Computed values

| Formula | Space group | System | Method | Remark | Result |
|---|---|---|---|---|---|
| LaPtGa | P63/mmc | - | PBEsol | - | wavenumber of the lowest-lying optical phonon at the Brillouin zone centre (negative if imaginary) 65.33 cm⁻¹ |
| ordered Mg0.2Zn0.8S | R3m, rhombohedral | - | r2SCAN | - | wavenumber of the lowest-lying optical phonon at the Brillouin zone centre (negative if imaginary) 45.05 cm⁻¹; orientation-averaged phonon thermal conductivity at room temperature 18.57 W/mK; lattice thermal conductivity perpendicular to the c axis at room temperature 21.04 W/mK; κ_l,avg (300 K, no isotope scattering) 19.52 W/mK |
| Ga4N3Sb | P3m1 | - | PET-MAD-S 1.6 (machine-learned potential) | - | wavenumber of the lowest-lying optical phonon at the Brillouin zone centre (negative if imaginary) 41.32 cm⁻¹ |
| Sn2PtS4Se2 | C2/m, monoclinic | - | PET-MAD-S 1.6+D3(BJ) (machine-learned potential) | - | wavenumber of the lowest-lying optical phonon at the Brillouin zone centre (negative if imaginary) 57.65 cm⁻¹ |
| Ba2SrRuO6 (barium strontium ruthenium oxide) | I4/m, tetragonal | - | PBEsol | not the ground state | wavenumber of the lowest-lying optical phonon at the Brillouin zone centre (negative if imaginary) 23.46 cm⁻¹ |
| VMo3N4 (vanadium molybdenum nitride) | P-6m2, hexagonal | - | PBEsol | - | wavenumber of the lowest-lying optical phonon at the Brillouin zone centre (negative if imaginary) 132.4 cm⁻¹; e-ph resistivity at room temperature (I ∥ ab) 13.34 uOhm cm; phonon-limited resistivity along the c axis at room temperature 67.33 uOhm cm; electron-phonon coupling constant λ 0.652; mean free path of electrons at room temperature 4.937 nm |
| ordered LaP0.75Sb0.25 | Cmmm, orthorhombic | on the lattice of Y4P3Sb | PET-OMat-S (machine-learned potential) | - | wavenumber of the lowest-lying optical phonon at the Brillouin zone centre (negative if imaginary) 72.98 cm⁻¹ |
| AlBr2I | P-1, triclinic | at 6 GPa | LDA | - | wavenumber of the lowest-lying optical phonon at the Brillouin zone centre (negative if imaginary) 65.92 cm⁻¹ |